Al3Sc (Pm-3m, no. 221), randomly distributed Ta_Sc substitutional defects, 5.8 defects per 100 lattice sites, i.e. 23% of the Sc sublattice
functional: GGA-PBEsol
typical spacing from one tantalum atom to the closest other tantalum atom: 4.13 angstrom
typical separation of Ta from its nearest Sc neighbour: 4.00 angstrom
typical separation of Ta from its nearest Al neighbour: 2.81 angstrom
typical spacing from one scandium atom to the closest other scandium atom: 4.03 angstrom
typical separation of Sc from its nearest Al neighbour: 2.85 angstrom
typical spacing from one aluminum atom to the closest other aluminum atom: 2.84 angstrom